First-principles data

α-cristobalite SiO2(101) with a single-silanol density of 4.9 nm⁻², band of the antisymmetric C-H stretch of CH3 bonded to C (2 modes per cell) at the reacting site before the step O-Ru(EtCp)* + N2H4 → O-Ru(NHNH2)* + EtCpH (earlier: Ru(EtCp)(dmpd) binds at O-H and loses dmpd as Hdmpd; dmpd = 2,4-dimethylpentadienyl), 1.6 nm² per periodic cell by r2SCAN+rVV10 (remark: such values missed their lab check in r2SCAN+rVV10) → harmonic wavenumber (intensity-weighted mean) 3103 cm-1, anharmonic wavenumber (Morse estimate) 2975 cm-1, harmonic wavenumber with D in place of H 2298 cm-1